First-principles data

Crystal  Symmetry  System  Theory  Seebeck coefficient at 300 K and a carrier concentration of 1e+18 cm⁻³ [μV/K]  Seebeck coefficient at 300 K and a carrier concentration of 1e+19 cm⁻³ [μV/K]  Seebeck coefficient at 300 K and a carrier concentration of 1e+20 cm⁻³ [μV/K]  Seebeck coefficient at 300 K and a carrier concentration of 1e+21 cm⁻³ [μV/K]
monoclinic RuPS  P2_1/c, no. 14  hole transport  HSE06 with spin–orbit coupling  529  333  154  72
orthorhombic Bi3GaO6  Cmc2_1, no. 36  hole transport  r²SCAN with spin–orbit coupling  688  491  300  146
Sc3AlO6  R-3  holes  r²SCAN with spin–orbit coupling  735  537  340  154
triclinic C6H4BaN2O5  P-1, no. 2  hole transport  r²SCAN with spin–orbit coupling  729  530  332  127
rhombohedral Y6TeO12  R-3, no. 148  hole transport  r²SCAN with spin–orbit coupling  771  573  375  180
Ba2LaBiO6  C2/m  electrons  r²SCAN with spin–orbit coupling  -404  -214  -88  -36
alpha-quartz-type boron phosphate  -  hole transport  HSE06 with spin–orbit coupling  750  552  357  179
triclinic Y2GeO4(CO3)  P-1, no. 2  conduction electrons  r²SCAN with spin–orbit coupling  -439  -246  -90  -44